Simulation summary

Mn$_{2}$Co$_{3}$Si in P$\bar{3}$m1, trigonal, (10$\bar{1}$2)-oriented surface, slab: large; DFT-r2SCAN; energy of carbon adsorption with the regularized-restored SCAN (r²SCAN) functional 1.31 eV; r2SCAN E$_{ad}$(CO) -2.45 eV; r2SCAN adsorption energy of C relative to that of CO 3.76 eV
Th3Ni3As4 in I-43d; DFT-r2SCAN (remark: +2.32 eV on another face); energy of carbon adsorption with the regularized-restored SCAN (r²SCAN) functional 2.58 eV
WSi in P4/nmm, tetragonal, (110)-oriented surface, slab: large; DFT-r2SCAN; energy of carbon adsorption with the regularized-restored SCAN (r²SCAN) functional 1.50 eV; energy of oxygen adsorption with the regularized-restored SCAN (r²SCAN) functional -0.99 eV; E$_{ads}$(C) − E$_{ads}$(O) (r2SCAN) 2.487 eV
B2 nickel monosilicide in Pm$\bar{3}$m, cubic; DFT-r2SCAN (remark: +3.26 eV on another face); energy of carbon adsorption with the regularized-restored SCAN (r²SCAN) functional 3.55 eV
TiPd$_{4}$Zn$_{3}$ in I4/mmm, tetragonal, (114)-oriented surface, slab: large; DFT-r2SCAN; energy of carbon adsorption with the regularized-restored SCAN (r²SCAN) functional 3.30 eV; r2SCAN E$_{ad}$(CH$_{3}$) 0.33 eV; r2SCAN adsorption energy of C relative to that of CH$_{3}$ 2.97 eV
PdAsSe in P2$_{1}$3, cubic, (110)-oriented surface, slab: large; DFT-r2SCAN; energy of carbon adsorption with the regularized-restored SCAN (r²SCAN) functional 3.92 eV
TbPd₅Ga₂ (114) in #139; DFT-r2SCAN; energy of carbon adsorption with the regularized-restored SCAN (r²SCAN) functional 2.771 eV; r2SCAN E$_{ad}$(CH$_{3}$) 0.46 eV; r2SCAN adsorption energy of C relative to that of CH$_{3}$ 2.31 eV
CoNiAl$_{2}$ in P4/mmm, tetragonal, (102)-oriented surface; DFT-r2SCAN; energy of carbon adsorption with the regularized-restored SCAN (r²SCAN) functional 1.831 eV; r2SCAN E$_{ad}$(CH$_{3}$) 0.42 eV; r2SCAN adsorption energy of C relative to that of CH$_{3}$ 1.41 eV